Simulation summary

r2SCAN+rVV10 gives a surface Si atom (bonded to 4 Ni and Si, and to O of the adsorbate; level with the adsorbate-free surface's top heavy atom) beside intact adsorbed W(CO)6 on bare (010) surface of NiSi (space group Pnma, b < a and b < c) (0.89 nm⁻² coverage) (remark: the thin slab distorts; the surface is metastable, as it has a lower form; a bond of the surface opens) a Si-Ni bond length (min) of 2.24 angstrom, a longest Si–Ni bond of 2.35 angstrom, a bond distance R(Si–Si) of 2.61 angstrom and an interatomic distance of the Si-O bond (substrate to adsorbate) of 1.78 angstrom.